crystal; symmetry; theory; E_form [eV atom⁻¹]; lab value
Ni3Al; I4/mmm; PET-OMat-S (machine-learned potential); -0.4; Ni3Al (Pm-3m): formation enthalpy -153.1 kJ/mol
monoclinic K₂Se₅ (potassium pentaselenide); No. 12; PBEsol; -0.6; -